Q: What does rigid-ion Morse (force field) give for magnesium metasilicate (R3c)?
A: The bulk modulus K is 208 GPa.
In the lab, MgSiO3 (perovskite type, Pnma) shows a bulk modulus of 260 GPa.